Simulation summary

Calculations on a shorted FeCAP made of (001)-oriented Pca21 ZrO2 and (111)-oriented, titanium-terminated TiN electrodes (8 cation planes thick, rock-salt TiN strained to fit the film, abrupt single-domain model, polarization counted from cubic fluorite, with 1/2 F added for each outermost cation at its top interface, polarized away from the top interface) with LDA on r2SCAN+rVV10 geometries (remark: not checked against measurements; includes any change in the interface's reconstruction) yield an energy change from the stoichiometric interface (relative to F2 at 0 K, uncorrected) of -4.83 eV per F added.

With rev-vdW-DF2, we obtain for the reaction Mo(PF3)3* → Mo(PF3)2* + PF3* on Si-terminated Mo5Si3(110) (remark: this method puts whole depositions too far uphill) a reaction energy E_rxn, non-interacting separate adsorbates of 0.19 eV.

Calculations on the band of the rock of CH2 bonded to C and N (mixed with the rock of CH3 bonded to C; the higher in wavenumber of 2 such; one mode per cell) at the reacting site after the step O-SiMe3* + SiH2(NEt2)2 → O-SiH2(NEt2)* + SiMe3(NEt2) (earlier: SiMe3(NMe2) binds at O-H and loses NMe2 as HNMe2) on α-cristobalite SiO2(101) slab bearing 4.9 single silanols (≡Si-OH) per square nanometer of surface (1.6 nm² supercell) with DFT (PBEsol) (remark: such values missed their lab check in r2SCAN+rVV10; the product may have lower forms) yield a harmonic vibrational frequency of 1168 cm^-1.

With HSE06 hybrid DFT, we obtain for a gallium dangling bond back-bonded to three N atoms with an O atom added, near the interface of SiO2 on the polar faces of GaN (0.7 Å deep in GaN, interface 1, Ga-face (0001) GaN/SiO2) (remark: one site in one model; the passivant also bonds to other atoms; this method missed its lab check) an A_iso(17O) of the atom with the highest spin population, q = 0 of -47.5 MHz.

With r2SCAN with semicore states, we obtain for an O atom (bonded to 2 In and 1 Zn at 1.93 to 2.07 Å) in amorphous In-Ga-Zn oxide (In:Ga:Zn = 2:1:3) (defect-free, quenched sample 5) (remark: such values missed their lab check; a learned potential made the glass) a C_Q(¹⁷O) of 5.30 MHz.

With DFT (PBEsol), we obtain for the band of the in-plane vibration of H bonded to three Rh (the higher in wavenumber of 2 such; 5 modes per cell) at the reacting site before the step SiH3* → SiH2* + H* (earlier: SiH4 dissociates at its bond to H) on bare Rh(111) (1.0 nm² cell) (remark: not checked against measurements; two H had left the Si atom beforehand, which the equation doesn't show) an infrared intensity per cell for polarization perpendicular to the surface of 1.2 km/mol.

Calculations on B3-type GaN with cation-site occupancies of 16.7% Mg and 8.33% Ta (zero stress, one Ga36Mg8Ta4N48 special quasirandom structure (SQS)) with DFT-LDA (remark: not checked against measurements) yield a relative energy with respect to the wurtzite phase of 76.0 meV per formula unit.

Calculations on a surface F atom (bonded to Al; level with the adsorbate-free surface's top heavy atom; one of 5 alike) beside intact adsorbed WF6 on AlN(0001), with three F for every four top Al atoms (coverage 1.00 per nm²) with HSE06 ΔSCF on r2SCAN+rVV10 geometries (remark: its lab check passed, but had no case like this; the slab has an unscreened polarization field; the slab's own field lowers the top's lines by roughly 0.55 eV against the substrate's; a bond of the surface opens) yield a F 1s BE (vs. E_vac of the adsorbate-free surface, one-point calibration to experiment) of 690.09 eV.

With r2SCAN ΔSCF on r2SCAN+rVV10 geometries, we obtain for a Cl atom (bonded to W, and to Ir of the surface; Cl-W 2.55 Å, Cl-surface Ir 2.40 Å; one of 2 alike) of intact adsorbed WOCl4 on uncovered (111) face of iridium (θ = 0.98 nm⁻²) (remark: not checked against measurements; partly dissociated, with a bond stretched by over 18%; at best metastable, as a reacted form is lower) a ΔBE(Cl 2p3/2) vs. Cl bonded to W in WOCl4(g) (adsorbate-free surface work function Φ added) of -2.27 eV, a Cl 2p3/2 BE shift, initial-state part (adsorbate-free surface WF added, reference: Cl bonded to W in gas-phase WOCl4) of 0.34 eV and an electronic relaxation part of the work-function-corrected chlorine 2p3/2 XPS shift vs. Cl attached to W in WOCl4 vapour (Φ of the adsorbate-free surface added) of -2.61 eV.

Calculations on a complex of germanium replacing zirconium and an oxygen interstitial in monoclinic ZrO2 in P21/c (charge +1, spin 1/2, about C1 symmetry, nucleus: Zr with 8 O at 2.05 to 2.84 Å, 2.84 Å from the atom with the most spin) with DD-PBE0 on HSE06 geometries (remark: the isotropic part lacks core polarization) yield a b(⁹¹Zr) (axial hf coupling, A∥ = a + 2b) of 0.20 MHz.

Calculations on an N atom (in C4H12N2Zr; bonded to 2 C and Zr) of the adsorbed product of the step O-H* + O-Zr(NMe2)3* → (O)2Zr(NMe2)2* + HNMe2 (earlier: Zr(NMe2)4 binds at O-H and loses NMe2 as HNMe2) on hydroxylated monoclinic HfO2(-111) surface (2.3 terminal OH/nm², 2.3 bridging OH/nm²) (θ = 0.76 nm⁻²) with HSE06 ΔSCF on r2SCAN+rVV10 geometries (remark: not checked against measurements; the product may have lower forms) yield a N 1s BE shift vs. N bonded to 2 C and Zr in TDMAZ vapor of -0.23 eV.

With HSE06 hybrid DFT, we obtain for cation–anion codoped Pca2₁ Hf0.5Zr0.5O2 (Gd on 12.5% of cation sites, F on 6.25% of anion sites) (σ = 0, Hf14Zr14Gd4O60F4 SQS (one configuration), monodomain, direction 1 = longest axis, direction 3 = +P defined from the fluorite structure) (remark: not checked against measurements) a 33 component of the piezoelectric strain tensor d of -1.7 pm/V, a 31 component of the piezoelectric strain tensor d of -3.6 pm/V, a 32 component of the piezoelectric strain tensor d of -1.7 pm/V, a 15 component of the piezoelectric strain tensor d of -3.3 pm/V, a 24 component of the piezoelectric strain tensor d of 6.4 pm/V and a clamped-film piezoelectric coefficient d33,f along c of -3.30 pm/V.

Calculations on a suspended (111)-oriented film, 0.65 nm in thickness, of HfN in Fm-3m (5 atomic layers, Hf-terminated on both sides, T = 300 K, transport along [10-1]) with RPBE on rescaled r2SCAN geometries (remark: not checked against measurements; very sensitive to the Fermi level) yield a width-normalised Sharvin conductance GSh/W of 5.18 G₀/nm, a ballistic conductance per unit cross-sectional area of 0.610 ×10¹⁵ S/m², a (G_bal/A)/(G_bal/A)_bulk of 0.540, a CRTA conductivity divided by the bulk value at identical τ of 0.200 and a percentage of ballistic conductance carried by majority-spin electrons of 28 %.

With PBEsol on r2SCAN geometries, we obtain for cadmium diffusion by exchange with a vacancy in TaSi2 in P6222 (on the Si sublattice, in a pair with one Si vacancy) (remark: not checked against measurements; activation energies built on it missed their lab check) a migration barrier within the (001) plane of 0.96 eV, an upper bound on the migration barrier for three-dimensional diffusion of 1.01 eV and a highest saddle-point energy for solute jumps, relative to the most stable solute–vacancy pair of 0.89 eV.

With ωB97X-D3(BJ), we obtain for the gas-phase reaction WOCl4 + HBr → WOBrCl3 + HCl a reaction entropy change ΔS at 298 K and a pressure of 1 bar of 10.4 J/(mol K) and a ΔZPE_rxn of 0.5 kJ mol⁻¹.

Calculations on solid Cr(C12H18)(CO)3 (C12H18 has SMILES Cc1c(C)c(C)c(C)c(C)c1C) (molecular crystal, space group 61 (Pbca), unit cell of 8 formula units) with rev-vdW-DF2 yield a volumetric mass density of 1.472 g/cm3, a shortest cell axis length of 13.165 Å, an intermediate lattice parameter of 13.551 Å, a greatest of the three unit-cell edge lengths of 15.091 Å and a wavenumber of the softest optical mode at Γ of 24 cm^-1.

With binary-encounter-Bethe (BEB) theory on G0W0 levels//ωB97X-D3(BJ), we obtain for gaseous HiPr-amd (name: N,N'-diisopropylacetamidine) (remark: not checked against measurements) a total electron impact ionisation cross-section at 10 eV of 0.436 Å², a total electron impact ionisation cross-section at 12 eV of 1.13 Å², a total electron impact ionisation cross-section at 15 eV of 3.73 Å², a total electron impact ionisation cross-section at 20 eV of 9.91 Å², a total electron impact ionisation cross-section at 30 eV of 19.0 Å² and a total electron impact ionisation cross-section at 50 eV of 26.4 Å².

Calculations on free-standing Al2O3(010) (θ parent phase, C2/m, thickness of 10 cation layers) (hkl in the 11.8 × 2.9 × 5.6 Å cell setting, 3 H2O/64 Å² adsorbed on each face) with LDA on r2SCAN+rVV10 geometries (remark: the same calculation in r2SCAN+rVV10 missed its lab check) yield a surface energy σ (mean of both faces, relative to the crystal and free H2O at 0 K) of 0.35 J m⁻² and an adsorption energy per H2O relative to the bare film (negative if favorable) of -2.218 eV.

With r2SCAN+rVV10//rev-vdW-DF2, we obtain for RuF5 on the Al/Ru-terminated (110) surface of RuAl (remark: the same calculation in rev-vdW-DF2 missed its lab check; the slab's lower magnetic state isn't used) an E_ads (negative if bound) of -5.55 eV and a ΔEf (vs. Ru(s), HF(g), H2(g)) of -1.50 eV.

With PBEsol on HSE06 geometries, we obtain for N on Ge's site next to Si on Ge's site in diamond-cubic Ge in Fd-3m (at the measured lattice, charge 0, spin 1/2, about Cs symmetry, nucleus: Ge with 4 Ge at 2.45 Å, 6.17 Å from the atom with the most spin, mean of 2 alike) (remark: the isotropic part lacks core polarization) an isotropic ⁷³Ge hyperfine constant of -7.83 MHz and a b(⁷³Ge) (hyperfine tensor with A∥ = a + 2b) of -0.86 MHz.

Calculations on single Ca atom on a suspended 1T-PtSe2 monolayer containing a single Pt vacancy (TS for passing through the sheet) with r2SCAN+rVV10 yield an E_def of the sheet of 1.48 eV.

With r2SCAN meta-GGA, we obtain for N on Si's site with added H near the interface of nitrided SiO2 on Si(001) (2.6 Å into the Si from interface 1) (remark: one site in one model; shallow levels aren't counted; the passivant doesn't stay bonded at the defect; includes a wider rearrangement of the stack) an equilibrium trap charge state with EF at Ev of Si of 1 e and a q at EF = E_CBM of Si of -1 e.

With DFT (PBEsol), we obtain for the band of the O-H stretch of hydrogen-bonded OH bonded to Ga and In (the higher in wavenumber of 2 such; one mode per cell) at the reacting site after the step O-H* + MoO2Cl2 → O-MoO2Cl* + HCl on amorphous InGaZnO4 with 6.9 OH/nm² (1.2 nm² supercell) (remark: one small patch, and a learned potential made the glass; the product may have lower forms) a d_avg of the bonds involved in the stretching mode of 1.001 Å.

Calculations on Mg on Ga's site next to Sn on Ga's site in beta-Ga2O3 in C2/m (charge +1, spin 1/2, on the Ga site with 6 O at a mean 2.00 Å and the Ga site with 6 O at a mean 2.00 Å, about C1 symmetry, nucleus: Ga with 6 O at 1.93 to 2.09 Å, 2.09 Å from the atom with the most spin) with HSE06 hybrid DFT yield a ⁶⁹Ga quadrupole coupling constant of 18.9 MHz, an EFG asymmetry parameter η of 0.14, an atomic spin population (Voronoi partitioning) of -0.006 electrons, an integrated s spin density inside the atomic PAW sphere of -0.003 electrons and a site-projected net spin of p character (PAW sphere) of -0.005 electrons.

Calculations on gadolinium replacing hafnium in 1T-HfS2 (Δμi = 0 for all elements, relative to the elemental phases) with HSE06 hybrid DFT (remark: a hybrid suits this metal reservoir poorly; the guest's 4f shell is frozen; not checked against measurements) yield a ΔHf (EF = E_VBM + Eg/2) of 0.28 eV, a most stable charge state with the Fermi level at midgap of -1 e and a formation energy (charge -1, Fermi level at VBM) of 1.22 eV.

Calculations on anti-site disordering in OsAl in Pm-3m (long-range order 0.75, with 1 for full order and 0 for random, initialized ferromagnetically, frozen ions, averaged over crystal directions) with PBEsol + Kubo-Greenwood (remark: not checked against measurements; spin-orbit coupling, which is left out, would probably raise it; relaxed without spin) yield a spin-resolved residual resistivity for spin aligned with the starting magnetization of 290 μΩ·cm and a spin-down residual resistivity (spin antiparallel to the initial moments) of 290 μΩ·cm.

Calculations on a free-standing (101)-oriented anatase TiO2 film (I41/amd, 6 cation layers thick) (dopants in the middle layers: 1 Ge for Ti in a bare 2×1 cell of 39 Å²) with r2SCAN on r2SCAN+rVV10 geometries (remark: not checked against measurements) yield a solution energy (taking up rutile GeO2 and giving off rutile TiO2) of 0.353 eV per Ge and a magnitude of the doping-induced change in the vacuum-level step of 0.02 eV.

Calculations on interstitial Ir in 4H-SiC in P63mc (4H polytype, charge 0, spin 1/2, about C1 symmetry) with r2SCAN on HSE06 geometries yield a sum of C atomic spin populations of 0.57 electrons, a sum of Ir atomic spin populations of 0.24 electrons and a sum of Si atomic spin populations of 0.20 electrons.

Calculations on the Mg-N pair (Mg on Mo's site and interstitial N) in Mo in Im-3m (108-site supercell, 3.51 Å apart, sharing 2 host neighbours, N beside 6 Mo) with r2SCAN meta-GGA yield a relaxation volume change ΔV_rel on pairing of 0.0 Å³, a maximum host-atom displacement of 0.37 Å, a QTAIM atomic charge q(Mg) of 1.51 e, a shortest Mg-Mo interatomic distance of 2.77 Å, a distance of the magnesium atom from its nominal lattice position of 0.01 Å and a QTAIM atomic charge q(N) of -1.52 e.

Calculations on the reaction SiH3Br* → SiH2Br* + H* on Si-terminated HfSi(210) (axes b < c < a) with rev-vdW-DF2 (remark: it probably has a faster way to split) yield a Si–H distance in the transition state, breaking bond of 2.02 Å, an absolute value of the transition-state imaginary frequency, frozen slab of 397 cm^-1, a net atomic Bader charges summed over the adsorbate in the transition state of -0.89 e and a zero-point energy correction to the forward activation energy of -0.07 eV.

With RPBE//r2SCAN+rVV10, we obtain for the etch step (*Si)SiI3 + I(g) → *Si• + SiI4(g) (I• breaking the last Si-Si back bond; once the site has reacted with 2 HI) on Si(111) whose top-layer Si atoms each carry one H (surface unit cell of 1.15 nm²) (remark: not checked against measurements; other bonds change too; without the halogen atom's spin-orbit coupling) an energy of the separated products relative to the separated reactants of -2.53 eV.

With LAK on r2SCAN geometries, we obtain for an O atom (bonded to 1 In, 1 Ga and 2 Zn; 3.51 Å from the defect) at an O vacancy (charge 0; the missing O was bonded to 2 In and 2 Zn; nearest metals Zn at 1.8 Å, In at 1.9 Å, Zn at 2.1 Å, In at 2.4 Å and Ga at 3.4 Å) in a-InGaZnO (In:Ga:Zn = 4:2:3) (remark: such values missed their lab check; a learned potential made the glass; the sign means little, as η is near 1) a C_Q(¹⁷O) of 0.94 MHz.